sapphire (alumina), nearest-neighbor Hf_{Al}–Vac_{O} pair, charge -1, spin 1, about C1 symmetry, nucleus: Al with 5 O at 1.83 to 2.07 Å, 2.65 Å from the atom with the most spin, mean of 2 alike by HSE06 hybrid DFT (remark: the ground state is unsure; the isotropic part lacks core polarization) -> ²⁷Al principal hyperfine constant A_ii (smallest in magnitude) 141 MHz, aluminum-27 A-tensor principal value ranked second by magnitude 144 MHz, aluminum-27 A-tensor principal value with the largest magnitude 168 MHz
wurtzite aluminum nitride, nearest-neighbor O_{N}–Zr_{Al} pair, charge -1, spin 1/2, about Cs symmetry, nucleus: Al with 4 N at 1.87 to 1.89 Å, 2.95 Å from the atom with the most spin, mean of 2 alike by HSE06 hybrid DFT (remark: the isotropic part lacks core polarization) -> ²⁷Al principal hyperfine constant A_ii (smallest in magnitude) 5.14 MHz, aluminum-27 A-tensor principal value ranked second by magnitude 5.52 MHz, aluminum-27 A-tensor principal value with the largest magnitude 8.29 MHz